[DFT-PBEsol] monoclinic Hf2ZrVMn2Si4 (Cm, #8), ε_[010] = +2.4%, uniaxial: energy relative to the unstrained cell = 4.113 meV/atom, uniaxial stress, positive in tension = 3.716 GPa
[PET-OMat-S (machine-learned potential)] Mg4Ce2PtCu (Amm2), +1.12% shear strain between [100] and [010]: energy relative to the unstrained cell = 0.447 meV/atom, shear stress = 0.559 GPa
[DFT-PBEsol] trigonal Sc6AsN5 (P31m, #157), -0.5% biaxial strain parallel to (0001): energy relative to the unstrained cell = 0.239 meV/atom, mean in-plane stress, positive in tension = -0.493 GPa
[DFT (LDA)] wurtzite indium arsenide (P6_3mc, #186), ε = +3% along [0001], all other strain components zero: energy relative to the unstrained cell = 8.690 meV/atom, uniaxial stress, positive in tension = 3.256 GPa
[DFT-r2SCAN] orthorhombic Ta11Cr (Cmmm, #65), (001) plane strained biaxially by +2.4%, remaining dimensions unchanged (remark: doubtful): energy relative to the unstrained cell = 25.86 meV/atom
[MACE-MPA-0 (machine-learned potential)] tetragonal trinickel phosphide, ε_[001] = -2.4%, uniaxial: energy relative to the unstrained cell = 3.162 meV/atom, uniaxial stress, positive in tension = -3.921 GPa
[SevenNet-0+D3(BJ) (machine-learned potential)] rhombohedral Mg2Hg3Zn2Te7 (R3m, #160), -0.75% biaxial strain parallel to (10-10): energy relative to the unstrained cell = 0.565 meV/atom, mean in-plane stress, positive in tension = -0.360 GPa
[DFT-PBEsol] hexagonal Co5Al (P-62m, #189), +1% biaxial strain parallel to (0001): energy relative to the unstrained cell = 2.711 meV/atom, mean in-plane stress, positive in tension = 4.192 GPa
[MACE-MPA-0 (machine-learned potential)] Zr2TiV6Mn3 (Immm), +0.5% uniaxial strain along [001]: energy relative to the unstrained cell = 0.228 meV/atom, uniaxial stress, positive in tension = 1.008 GPa
[MACE-MPA-0 (machine-learned potential)] ZnTe (P6422), -2% biaxial strain in the (10-10) plane: energy relative to the unstrained cell = 6.540 meV/atom, mean in-plane stress, positive in tension = -2.014 GPa
[WC] Pb3SnSe3Te (Amm2), -2% biaxial strain in the (001) plane: energy relative to the unstrained cell = 7.849 meV/atom, mean in-plane stress, positive in tension = -2.187 GPa
[PET-MAD-S 1.6 (machine-learned potential)] rhombohedral CaGe2P2 (R-3m, #166), +0.8% biaxial strain parallel to (0001): energy relative to the unstrained cell = 1.089 meV/atom, mean in-plane stress, positive in tension = 1.002 GPa
[HISS] orthorhombic BaCa2Sn (Cmcm, #63), +0.8% biaxial strain parallel to (001): energy relative to the unstrained cell = 0.728 meV/atom, mean in-plane stress, positive in tension = 0.345 GPa
[PET-OMat-S (machine-learned potential)] PuB2C (R-3m), +1.5% biaxial strain in the (10-10) plane: energy relative to the unstrained cell = 5.316 meV/atom, mean in-plane stress, positive in tension = 4.876 GPa
[PET-OMAD-S (machine-learned potential)] tetragonal Nb5Se4 (I4/m, #87), ε_[100] = +0.75%, uniaxial: energy relative to the unstrained cell = 0.329 meV/atom, uniaxial stress, positive in tension = 0.771 GPa
[rVV10] C4H3N3 (Pc), +4.5% uniaxial strain along [001]: energy relative to the unstrained cell = 3.148 meV/atom, uniaxial stress, positive in tension = 1.923 GPa
[DFT (LDA)] tetragonal Ni3Pt4Cu (P4/mmm, #123), ε_[001] = +3%, uniaxial: energy relative to the unstrained cell = 5.534 meV/atom, uniaxial stress, positive in tension = 4.926 GPa
[TM] alpha-tellurium dioxide, ε = +2% along [001], all other strain components zero: energy relative to the unstrained cell = 1.480 meV/atom, uniaxial stress, positive in tension = 1.937 GPa
[PET-OMat-S (machine-learned potential)] monoclinic Y3Ru2Zn4 (C2/m, #12), +2% biaxial strain parallel to (001): energy relative to the unstrained cell = 5.705 meV/atom, mean in-plane stress, positive in tension = 2.336 GPa
[DFT-r2SCAN] triclinic SnSiGeO6 (P1, #1), (010) plane strained biaxially by +2.4%, remaining dimensions unchanged: energy relative to the unstrained cell = 2.782 meV/atom, mean in-plane stress, positive in tension = 1.751 GPa
[DFT-PBEsol] Ba2In7Sn (P-4m2), -1.5% uniaxial strain along [110], other dimensions held: energy relative to the unstrained cell = 1.594 meV/atom, uniaxial stress, positive in tension = -1.054 GPa
[PET-OMat-S (machine-learned potential)] bcc tungsten, ε_[111] = -0.75%, uniaxial: energy relative to the unstrained cell = 1.012 meV/atom, uniaxial stress, positive in tension = -2.746 GPa
[PET-OMat-S (machine-learned potential)] μ-Nb6Co7 (R-3m, #166), ε_[0001] = -2%, uniaxial: energy relative to the unstrained cell = 5.041 meV/atom, uniaxial stress, positive in tension = -5.759 GPa
[PBEsol+D3] chalcopyrite silver aluminum sulfide (I-42d, #122), +1% biaxial strain parallel to (100): energy relative to the unstrained cell = 0.803 meV/atom, mean in-plane stress, positive in tension = 0.626 GPa